Computed values

MgCdPI (P3m1, no. 156), +1% (0001) biaxial strain, out-of-plane dimension fixed / hybrid DFT (HSE06) / calculated band gap 1.16 eV
Pb3C2Ge (I-4m2) / revPBE (remark: doubtful: it includes the strain energy of another functional's geometry) / formation energy 1.15 eV/atom
Cs2K2Mn3O5 (P-1) / PBE+U / largest spin moment on one atom 4.530 μB
potassium bismuthate (Pm-3m, no. 221), lattice parameters set to KNbO3 values / DFT-PBE / mean distance to the nearest neighbour 2.180 Å / mean distance from the Bi site to its 6 nearest neighbours 2.013 Å
Cd2HgS2Te (P3m1) / DFT-PBE / elastic constant C44 11.50 GPa / Poisson's ratio (Hill average) 0.360 / longitudinal speed of sound in a polycrystal 3.310 km/s / transverse speed of sound in a polycrystal 1.547 km/s / elastic Debye temperature 167.4 K
rutile TiO2 (P42/mnm) / GW (G0W0@LDA) / calculated smallest direct gap 3.164 eV; vs lab value: smallest direct gap 3.2 eV (rutile)
In3Ga5N8 (Pm), +0.5% biaxial strain in the (001) plane / MACE-MPA-0 (machine-learned potential) / energy relative to the unstrained cell 0.534 meV/atom / mean in-plane stress, positive in tension 1.294 GPa
Lu2InGaO6 (P-6m2, no. 187) / DFT-PBE / bulk modulus 158 GPa